Computed values

At the PBE level, MgCd5O6 (C2) shows an average volume per atom of 16 Å³/atom.